Calculated properties

perovskite SrTiO3 with 1 Zr for Ti in 4 formula units, (001) film at +3% biaxial strain, space group P1, pseudocubic axes a ≤ b, single domain at 0 K and fixed strain | PBEsol (remark: the same calculation in r2SCAN+rVV10 missed its lab check; for one orientation of the dopants; seems to include a switch that may be irreversible; the cell is polar, so this may be a frozen ferroelectric's response; r2SCAN+rVV10 missed a lab check of how strain shifts anatase's soft mode; omits the quantum motion that keeps real SrTiO3 non-polar) | out-of-plane polarization change ΔP⊥ under a field of 1 MV/cm applied in the softer sense: 15.62 μC cm⁻² | volumetric energy storage density (ESD) at 1 MV/cm across the film thickness in the softer bias polarity: 2.91 J/cm³
rutile TiO2 with 2 Ti replaced by Al and 1 oxygen vacancy in a supercell of 8 formula units, lowest arrangement found, (101) film clamped to the lattice of MoO2, space group P1, the ideal rutile cell's axes, single domain at 0 K and fixed strain | PBEsol (remark: the same calculation in r2SCAN+rVV10 missed its lab check; the cell is polar, so this may be a frozen ferroelectric's response; r2SCAN+rVV10 missed a lab check of how strain shifts anatase's soft mode; undoped rutile TiO2 comes out much too soft) | out-of-plane polarization change ΔP⊥ under a field of 1 MV/cm applied in the softer sense: 6.71 μC cm⁻² | volumetric energy storage density (ESD) at 1 MV/cm across the film thickness in the softer bias polarity: 3.29 J/cm³
CaTiO3 (perovskite), (111) film at +2% biaxial strain, space group Pc, pseudocubic axes a ≤ b ≤ c, single domain at 0 K and fixed strain | PBEsol (remark: the same calculation in r2SCAN+rVV10 missed its lab check; seems to include a switch that may be irreversible; the cell is polar, so this may be a frozen ferroelectric's response; r2SCAN+rVV10 missed a lab check of how strain shifts anatase's soft mode; r2SCAN+rVV10 overestimates undoped CaTiO3's permittivity) | out-of-plane polarization change ΔP⊥ under a field of 1 MV/cm applied in the softer sense: 26.90 μC cm⁻² | volumetric energy storage density (ESD) at 1 MV/cm across the film thickness in the softer bias polarity: 11.85 J/cm³
perovskite SrTiO3 with 1 Ba for Sr in 4 formula units, (110) film at 0% biaxial strain, space group Pm, pseudocubic axes a ≤ b, single domain at 0 K and fixed strain | PBEsol (remark: the same calculation in r2SCAN+rVV10 missed its lab check; for one orientation of the dopants; seems to include a switch that may be irreversible; the cell is polar, so this may be a frozen ferroelectric's response; r2SCAN+rVV10 missed a lab check of how strain shifts anatase's soft mode; omits the quantum motion that keeps real SrTiO3 non-polar) | out-of-plane polarization change ΔP⊥ under a field of 1 MV/cm applied in the softer sense: 50.89 μC cm⁻² | volumetric energy storage density (ESD) at 1 MV/cm across the film thickness in the softer bias polarity: 3.18 J/cm³
rutile TiO2 with 2 Ti replaced by Al and 1 oxygen vacancy in a supercell of 8 formula units, lowest arrangement found, (100) film at +2% biaxial strain, space group P1, the ideal rutile cell's axes, single domain at 0 K and fixed strain | LDA (remark: the same calculation in r2SCAN+rVV10 missed its lab check; r2SCAN+rVV10 missed a lab check of how strain shifts anatase's soft mode; undoped rutile TiO2 comes out much too soft) | out-of-plane polarization change ΔP⊥ under a field of 1 MV/cm applied in the softer sense: 2.56 μC cm⁻² | volumetric energy storage density (ESD) at 1 MV/cm across the film thickness in the softer bias polarity: 1.30 J/cm³
rutile cell of 8 TiO2 formula units in which 1 Al and 1 Ta occupy Ti sites, lowest arrangement found, (001) film at -2% biaxial strain, space group Cm, the ideal rutile cell's axes a ≤ b, single domain at 0 K and fixed strain | r2SCAN+rVV10 with PBEsol's Born charges and ε∞ (remark: this method missed its lab check; the cell is polar, so this may be a frozen ferroelectric's response; r2SCAN+rVV10 missed a lab check of how strain shifts anatase's soft mode; undoped rutile TiO2 comes out much too soft) | out-of-plane polarization change ΔP⊥ under a field of 1 MV/cm applied in the softer sense: 7.50 μC cm⁻² | volumetric energy storage density (ESD) at 1 MV/cm across the film thickness in the softer bias polarity: 3.74 J/cm³
rutile-type TiO2, (111) film clamped to the lattice of SnO2, space group Cc, the ideal rutile cell's axes a ≤ b, single domain at 0 K and fixed strain | LDA (remark: the same calculation in r2SCAN+rVV10 missed its lab check; the cell is polar, so this may be a frozen ferroelectric's response; r2SCAN+rVV10 missed a lab check of how strain shifts anatase's soft mode; undoped rutile TiO2 comes out much too soft) | out-of-plane polarization change ΔP⊥ under a field of 1 MV/cm applied in the softer sense: 15.87 μC cm⁻² | volumetric energy storage density (ESD) at 1 MV/cm across the film thickness in the softer bias polarity: 8.46 J/cm³
anatase TiO2 with 1 Ti replaced by Sn in a supercell of 8 formula units, (101) film at +2% biaxial strain, space group Cm, the ideal anatase cell's axes, single domain at 0 K and fixed strain | PBEsol (remark: the same calculation in r2SCAN+rVV10 missed its lab check; r2SCAN+rVV10 missed a lab check of how strain shifts anatase's soft mode) | out-of-plane polarization change ΔP⊥ under a field of 1 MV/cm applied in the softer sense: 4.02 μC cm⁻² | volumetric energy storage density (ESD) at 1 MV/cm across the film thickness in the softer bias polarity: 2.00 J/cm³
rutile-phase TiO2 with 1 substitutional Hf on the Ti sublattice per 8-formula-unit supercell, (110) film clamped to the lattice of RuO2, space group P1, the ideal rutile cell's axes a ≤ b, single domain at 0 K and fixed strain | LDA (remark: the same calculation in r2SCAN+rVV10 missed its lab check; functionals disagree on how polar it is; for one orientation of the dopants; seems to include a switch that may be irreversible; the cell is polar, so this may be a frozen ferroelectric's response; r2SCAN+rVV10 missed a lab check of how strain shifts anatase's soft mode; undoped rutile TiO2 comes out much too soft) | out-of-plane polarization change ΔP⊥ under a field of 1 MV/cm applied in the softer sense: 28.58 μC cm⁻² | volumetric energy storage density (ESD) at 1 MV/cm across the film thickness in the softer bias polarity: 7.48 J/cm³
perovskite CaTiO3, (111) film clamped to the lattice of SrRuO3, space group Pc, pseudocubic axes a ≤ b ≤ c, single domain at 0 K and fixed strain | PBEsol (remark: the same calculation in r2SCAN+rVV10 missed its lab check; the field probably drives it into or near another form; the cell is polar, so this may be a frozen ferroelectric's response; r2SCAN+rVV10 missed a lab check of how strain shifts anatase's soft mode; r2SCAN+rVV10 overestimates undoped CaTiO3's permittivity) | out-of-plane polarization change ΔP⊥ under a field of 1 MV/cm applied in the softer sense: 28.21 μC cm⁻² | volumetric energy storage density (ESD) at 1 MV/cm across the film thickness in the softer bias polarity: 16.01 J/cm³
TiO2 in the rutile structure with Al on 1 of the Ti sites and F on 1 of the O sites in 8 formula units, lowest arrangement found, (110) film at 0% biaxial strain, space group Cm, the ideal rutile cell's axes a ≤ b, single domain at 0 K and fixed strain | LDA (remark: the same calculation in r2SCAN+rVV10 missed its lab check; the cell is polar, so this may be a frozen ferroelectric's response; r2SCAN+rVV10 missed a lab check of how strain shifts anatase's soft mode; undoped rutile TiO2 comes out much too soft) | out-of-plane polarization change ΔP⊥ under a field of 1 MV/cm applied in the softer sense: 12.72 μC cm⁻² | volumetric energy storage density (ESD) at 1 MV/cm across the film thickness in the softer bias polarity: 6.29 J/cm³
anatase TiO2 with 1 Zr for Ti in 8 formula units, (101) film at -2% biaxial strain, space group Cm, the ideal anatase cell's axes, single domain at 0 K and fixed strain | LDA (remark: the same calculation in r2SCAN+rVV10 missed its lab check; r2SCAN+rVV10 missed a lab check of how strain shifts anatase's soft mode) | out-of-plane polarization change ΔP⊥ under a field of 1 MV/cm applied in the softer sense: 5.90 μC cm⁻² | volumetric energy storage density (ESD) at 1 MV/cm across the film thickness in the softer bias polarity: 3.02 J/cm³
rutile TiO2 with 2 Al for Ti and 1 O vacancy in 16 formula units, lowest arrangement found, (110) film at 0% biaxial strain, space group Fmm2, the ideal rutile cell's axes a ≤ b, single domain at 0 K and fixed strain | r2SCAN+rVV10 with PBEsol's Born charges and ε∞ (remark: this method missed its lab check; functionals disagree on whether it's polar; for one orientation of the dopants; the cell is polar, so this may be a frozen ferroelectric's response; r2SCAN+rVV10 missed a lab check of how strain shifts anatase's soft mode; undoped rutile TiO2 comes out much too soft) | out-of-plane polarization change ΔP⊥ under a field of 1 MV/cm applied in the softer sense: 10.03 μC cm⁻² | volumetric energy storage density (ESD) at 1 MV/cm across the film thickness in the softer bias polarity: 4.44 J/cm³
4-formula-unit SrTiO3 perovskite supercell with 1 Hf substituted for Ti, (110) film clamped to the lattice of SrRuO3, space group P1, pseudocubic axes a ≤ b, single domain at 0 K and fixed strain | LDA (remark: the same calculation in r2SCAN+rVV10 missed its lab check; for one orientation of the dopants; seems to include a switch that may be irreversible; the cell is polar, so this may be a frozen ferroelectric's response; r2SCAN+rVV10 missed a lab check of how strain shifts anatase's soft mode; omits the quantum motion that keeps real SrTiO3 non-polar) | out-of-plane polarization change ΔP⊥ under a field of 1 MV/cm applied in the softer sense: 17.48 μC cm⁻² | volumetric energy storage density (ESD) at 1 MV/cm across the film thickness in the softer bias polarity: 3.96 J/cm³
rutile TiO2 with 2 Ti replaced by Ga and 1 oxygen vacancy in a supercell of 8 formula units, lowest arrangement found, (001) film at -2% biaxial strain, space group P1, the ideal rutile cell's axes a ≤ b, single domain at 0 K and fixed strain | PBEsol (remark: the same calculation in r2SCAN+rVV10 missed its lab check; functionals disagree on whether it's polar; the cell is polar, so this may be a frozen ferroelectric's response; r2SCAN+rVV10 missed a lab check of how strain shifts anatase's soft mode; undoped rutile TiO2 comes out much too soft) | out-of-plane polarization change ΔP⊥ under a field of 1 MV/cm applied in the softer sense: 5.18 μC cm⁻² | volumetric energy storage density (ESD) at 1 MV/cm across the film thickness in the softer bias polarity: 2.59 J/cm³
rutile-phase TiO2 with 1 substitutional Zr on the Ti sublattice per 8-formula-unit supercell, (110) film clamped to the lattice of IrO2, space group P1, the ideal rutile cell's axes a ≤ b, single domain at 0 K and fixed strain | LDA (remark: the same calculation in r2SCAN+rVV10 missed its lab check; for one orientation of the dopants; the cell is polar, so this may be a frozen ferroelectric's response; r2SCAN+rVV10 missed a lab check of how strain shifts anatase's soft mode; undoped rutile TiO2 comes out much too soft) | out-of-plane polarization change ΔP⊥ under a field of 1 MV/cm applied in the softer sense: 16.81 μC cm⁻² | volumetric energy storage density (ESD) at 1 MV/cm across the film thickness in the softer bias polarity: 8.52 J/cm³
rutile-type TiO2, (101) film at +1% biaxial strain, space group P1, the ideal rutile cell's axes, single domain at 0 K and fixed strain | r2SCAN+rVV10 with PBEsol's Born charges and ε∞ (remark: this method missed its lab check; its symmetry isn't settled; r2SCAN+rVV10 missed a lab check of how strain shifts anatase's soft mode; undoped rutile TiO2 comes out much too soft) | out-of-plane polarization change ΔP⊥ under a field of 1 MV/cm applied in the softer sense: 27.43 μC cm⁻² | volumetric energy storage density (ESD) at 1 MV/cm across the film thickness in the softer bias polarity: 11.49 J/cm³
PbTiO3 (perovskite), (001) film at -3% biaxial strain, space group P4mm, pseudocubic axes a ≤ b, single domain at 0 K and fixed strain | PBEsol (remark: the same calculation in r2SCAN+rVV10 missed its lab check; functionals give different forms of the perovskite cell; the cell is polar, so this may be a frozen ferroelectric's response; r2SCAN+rVV10 missed a lab check of how strain shifts anatase's soft mode) | out-of-plane polarization change ΔP⊥ under a field of 1 MV/cm applied in the softer sense: 2.01 μC cm⁻² | volumetric energy storage density (ESD) at 1 MV/cm across the film thickness in the softer bias polarity: 0.99 J/cm³
TiO2 in the rutile structure with Al on 1 of the Ti sites and F on 1 of the O sites in 8 formula units, lowest arrangement found, (110) film clamped to the lattice of MoO2, space group P1, the ideal rutile cell's axes a ≤ b, single domain at 0 K and fixed strain | r2SCAN+rVV10 with PBEsol's Born charges and ε∞ (remark: this method missed its lab check; the cell is polar, so this may be a frozen ferroelectric's response; r2SCAN+rVV10 missed a lab check of how strain shifts anatase's soft mode; undoped rutile TiO2 comes out much too soft) | out-of-plane polarization change ΔP⊥ under a field of 1 MV/cm applied in the softer sense: 4.28 μC cm⁻² | volumetric energy storage density (ESD) at 1 MV/cm across the film thickness in the softer bias polarity: 2.17 J/cm³
Be-substituted rocksalt MgO (4 Be_Mg per 16-f.u. cell), one quasi-random cell, (001) film clamped to the lattice of VN, space group P1, pseudocubic axes a ≤ b, single domain at 0 K and fixed strain | r2SCAN+rVV10 with PBEsol's Born charges and ε∞ (remark: not checked against measurements; r2SCAN+rVV10 missed a lab check of how strain shifts anatase's soft mode; r2SCAN+rVV10 misses the rise in permittivity seen in real (Be,Mg)O films) | out-of-plane polarization change ΔP⊥ under a field of 1 MV/cm applied in the softer sense: 0.91 μC cm⁻² | volumetric energy storage density (ESD) at 1 MV/cm across the film thickness in the softer bias polarity: 0.46 J/cm³
rutile TiO2 with 2 Y for Ti and 1 O vacancy in 8 formula units, lowest arrangement found, (101) film clamped to the lattice of MoO2, space group P1, the ideal rutile cell's axes, single domain at 0 K and fixed strain | r2SCAN+rVV10 with PBEsol's Born charges and ε∞ (remark: this method missed its lab check; r2SCAN+rVV10 missed a lab check of how strain shifts anatase's soft mode; undoped rutile TiO2 comes out much too soft) | out-of-plane polarization change ΔP⊥ under a field of 1 MV/cm applied in the softer sense: 3.46 μC cm⁻² | volumetric energy storage density (ESD) at 1 MV/cm across the film thickness in the softer bias polarity: 1.74 J/cm³
rutile TiO2 with 2 Ti replaced by Y and 1 oxygen vacancy in a supercell of 8 formula units, lowest arrangement found, (101) film clamped to the lattice of RuO2, space group P1, the ideal rutile cell's axes, single domain at 0 K and fixed strain | PBEsol (remark: the same calculation in r2SCAN+rVV10 missed its lab check; the rutile cell is partly reconstructed; the cell is polar, so this may be a frozen ferroelectric's response; r2SCAN+rVV10 missed a lab check of how strain shifts anatase's soft mode; undoped rutile TiO2 comes out much too soft) | out-of-plane polarization change ΔP⊥ under a field of 1 MV/cm applied in the softer sense: 4.30 μC cm⁻² | volumetric energy storage density (ESD) at 1 MV/cm across the film thickness in the softer bias polarity: 2.15 J/cm³
rutile TiO2 with 1 Si for Ti in 8 formula units, (110) film clamped to the lattice of IrO2, space group Cm, the ideal rutile cell's axes a ≤ b, single domain at 0 K and fixed strain | r2SCAN+rVV10 with PBEsol's Born charges and ε∞ (remark: this method missed its lab check; for one orientation of the dopants; the cell is polar, so this may be a frozen ferroelectric's response; r2SCAN+rVV10 missed a lab check of how strain shifts anatase's soft mode; undoped rutile TiO2 comes out much too soft) | out-of-plane polarization change ΔP⊥ under a field of 1 MV/cm applied in the softer sense: 5.40 μC cm⁻² | volumetric energy storage density (ESD) at 1 MV/cm across the film thickness in the softer bias polarity: 2.67 J/cm³
4-formula-unit SrTiO3 perovskite supercell with 3 Ba substituted for Sr, lowest arrangement found, (001) film clamped to the lattice of SrRuO3, space group P4mm, pseudocubic axes a ≤ b, single domain at 0 K and fixed strain | PBEsol (remark: the same calculation in r2SCAN+rVV10 missed its lab check; for one orientation of the dopants; the cell is polar, so this may be a frozen ferroelectric's response; r2SCAN+rVV10 missed a lab check of how strain shifts anatase's soft mode; omits the quantum motion that keeps real SrTiO3 non-polar) | out-of-plane polarization change ΔP⊥ under a field of 1 MV/cm applied in the softer sense: 2.60 μC cm⁻² | volumetric energy storage density (ESD) at 1 MV/cm across the film thickness in the softer bias polarity: 1.32 J/cm³